| compound | space group | case | functional | remark | total spin moment per cell [μB] | maximum atom-resolved spin moment [μB] |
|---|---|---|---|---|---|---|
| trigonal SnSi5 | P3m1, no. 156 | Sb incorporated on the Si sublattice (site 3 of 5), on 1 of 20 sublattice sites | DFT (PBE) | doubtful | 0.323 | 0.008 |
| tetragonal CdMgS2 | I-42d, no. 122 | neutral Cd monovacancy, supercell of 32 atoms | DFT (PBEsol) | - | 2 | 0.286 |
| monoclinic In5PAs3Sb | Cm, no. 8 | neutral As monovacancy (site 2 of 3), supercell of 30 atoms | r2SCAN meta-GGA | doubtful | 0.244 | 0.024 |
| Sb2Se3 | - | I incorporated on the Se sublattice (site 1 of 3) in a sheet, I doping level: 8.33% | WC | - | 0.996 | 0.543 |
| Li3AsO4 | Pmn21 | Cl substituting for O (site 3 of 3), 1 in 16 | r2SCAN meta-GGA | - | 1 | 0.146 |
| BN | - | Si incorporated on the N sublattice in a sheet, on 1 of 16 sublattice sites | DFT (PBE) | - | 1 | 0.260 |
| triclinic VNbTi2O8 | P1, no. 1 | neutral O monovacancy (next to 2 Nb and 1 Ti), supercell of 36 atoms | r2SCAN meta-GGA | doubtful: the moment doesn't fit the electron count, so bands are partly filled on this k-mesh | 5.852 | 1.240 |
| ZrSi5C6 | R3 | neutral Si vacancy (site 3 of 3), 24-atom cell | DFT (PBE) | doubtful: the moment doesn't fit the electron count, so bands are partly filled on this k-mesh | 1.85 | 0.302 |
| α-cristobalite SiO2 | - | B incorporated on the Si sublattice, B doping level: 12.5% | LAK | - | 1 | 0.223 |
| hexagonal MoWO4 | P-6m2, no. 187 | neutral Mo interstitial, supercell of 24 atoms | PBE+D3(BJ) | doubtful: the moment doesn't fit the electron count, so bands are partly filled on this k-mesh | 0.997 | 1.071 |
| monoclinic AlSc3N4 | C2/m, no. 12 | neutral Al monovacancy, supercell of 32 atoms | DFT (PBE) | doubtful: the moment doesn't fit the electron count, so bands are partly filled on this k-mesh | 0.580 | 0.077 |
| rhombohedral Al2NP | R3m, no. 160 | neutral P monovacancy, +0.75% biaxial strain in the (0001) plane of the ordered structure, 28-atom supercell | PBEsol+D3(BJ) | - | 0.926 | 0.333 |
| zinc-blende SnC | F-43m, no. 216 | Bi incorporated on the Sn sublattice, on 1 of 16 sublattice sites | PBE+D3(BJ) | - | 0.914 | 0.088 |
| YBi2O4Br | P4/mmm | S substituting for Br, 1 in 4 | r2SCAN meta-GGA | - | 1 | 0.658 |
| trigonal GaInSSe | P3m1, no. 156 | neutral In monovacancy (next to 1 Ga and 3 S), supercell of 32 atoms | PBE0 | doubtful | 0.500 | 0.124 |
| orthorhombic AlGa3N4 | Cmmm, no. 65 | C incorporated on the N sublattice (next to 1 Al and 5 Ga), C doping level: 25% | HSE06 hybrid DFT | doubtful | 0.021 | 0.007 |